Calculated properties

[r²SCAN+U+rVV10] copper nitrate (Cmc21, orthorhombic): largest atomic moment = 0.71 μB, magnetisation = 0.00 T, lead of parallel spins over the best other order = -13.4 meV per magnetic atom
[r²SCAN] C13Hf11Sc3 (R-3m, rhombohedral) (remark: the magnetic order is undecided): largest atomic moment = 0.02 μB, magnetisation = 0.03 T, size of the spin polarisation at Fermi level = 25 %
[r²SCAN] Ag16Cd7Se24Si8TcTe8 (Cm, monoclinic): largest atomic moment = 3.38 μB, magnetisation = 0.00 T, lead of parallel spins over the best other order = -2 meV per magnetic atom
[r²SCAN] Co3GaLu2 (R-3m, rhombohedral) (remark: the magnetic order is undecided): largest atomic moment = 1.64 μB, magnetisation = 0.48 T, size of the spin polarisation at Fermi level = 30 %, lead of parallel spins over the best other order = 3.3 meV per magnetic atom
[r²SCAN+rVV10] In7MoSb16Sn4Zn4 (P-4, tetragonal): largest atomic moment = 2.00 μB, magnetisation = 0.03 T, size of the spin polarisation at Fermi level = 96 %, lead of parallel spins over the best other order = 18 meV per magnetic atom
[r²SCAN+rVV10] Cr5ScTe9 (P6322, hexagonal): largest atomic moment = 3.49 μB, magnetisation = 0.46 T, size of the spin polarisation at Fermi level = 94 %, lead of parallel spins over the best other order = 35 meV per magnetic atom
[r²SCAN] AuGeO6Te (C2, monoclinic): largest atomic moment = 0.49 μB, magnetisation = 0.00 T, lead of parallel spins over the best other order = -61.8 meV per magnetic atom
[r²SCAN+U] CrMoO4 (P-421m, tetragonal): largest atomic moment = 2.44 μB, magnetisation = 0.73 T, lead of parallel spins over the best other order = 12 meV per magnetic atom